Computed values

## AsClGa2(100) surface (space group Pmn21, No. 31), film thickness 4.0 Å
DFT (PBEsol) results
ionization energy: 5.27 eV

## magnesium metasilicate (space group C2/m, No. 12), Sb on the Mg site, 25% Sb doping
DFT (PBEsol) results
net spin moment of the cell: 1 μB
largest spin moment on one atom: 0.241 μB

## CHf3N3Ti (space group R3m, No. 160), B on the N site (site 1 of 3), 16.7% B doping
BLYP results
density of states within about 0.4 eV of the Fermi level: 0.308 states/eV per atom

## niobium diphosphide (space group C2/m, No. 12), neutral P vacancy defect (4-fold site), P-rich case, periodic cell with 36 atoms
SevenNet-l3i5 (machine-learned potential) results
defect formation energy: 2.13 eV

## Se8Sn3Zr (space group P-3m1, No. 164), I on the Se site (next to 3 Sn), site fraction 1/24
PBE+D3(BJ) results
substitution energy: -0.46 eV

## AgAu2In2Pd5 (space group Pm, No. 6)
SevenNet-l3i5 (machine-learned potential) results
energy of formation: -0.18 eV/atom

## Al3As3In3P2Sb (space group P31m, No. 157)
r2SCAN meta-GGA results
longitudinal speed of sound in a polycrystal: 5.015 km/s
transverse speed of sound in a polycrystal: 2.790 km/s
elastic Debye temperature: 313.7 K

## titania(010) surface (space group Pnma, No. 62), film thickness 5.6 Å
DFT (PBEsol) results
mean distance to the nearest neighbour: 1.805 Å
distance between the film's outermost nuclei: 4.980 Å
shortest distance between two atoms: 1.799 Å

## zinc-blende boron nitride(110) surface, film thickness 9.0 Å
DFT (PBE) results
surface energy: 2.80 J/m2

## Al2As2BSb (space group Imm2, No. 44)
TPSS results
remark: doubtful: it includes the strain energy of another functional's geometry
energy of formation: -0.11 eV/atom

## Hf2ZrSe6 (space group P-3m1), Ta substituting for Zr, 1 in 4
MACE-MPA-0+D3(BJ) (machine-learned potential) results
substitution energy: 1.64 eV

## MoSe12W3 (space group P4, No. 75)
GFN1-xTB (tight binding) results
hole mass (harmonic mean over directions): 0.810 m_e
highest zone-centre vibration of the computed cell: 392.3 cm⁻¹

## As3Ga5Sb2(010) surface (space group Cm, No. 8), film thickness 4.2 Å
SCAN results
electron affinity: 3.88 eV

## O4TiV (space group Pmn21, No. 31)
HSE06 hybrid DFT results
largest spin moment on one atom: 0.817 μB

## Ge3La3Sc (space group P-6m2, No. 187), Ti on the Sc site, site fraction 1/4
RPBE results
density of states within about 0.4 eV of the Fermi level: 0.699 states/eV per atom
spin polarisation near the Fermi level: 10.83 %
net spin moment of the cell: 1.218 μB
largest spin moment on one atom: 0.801 μB

## monoclinic Cr3Se4(110) surface, film thickness 10.5 Å
DFT (PBE) results
net moment: 1.43 μB/atom